* MgNi2O4 in I4_1/amd: DFT (r2SCAN) calculated whole band gap of the insulating spin 1.86 eV
* double perovskite Ca2FeReO6: DFT (r2SCAN) calculated whole band gap of the insulating spin 2.32 eV